Calculations on a 2D sheet of SbSe (C2/m, No. 12) (1 layer) with r²SCAN+D3(BJ) yield a formation energy of -0.06 eV/atom.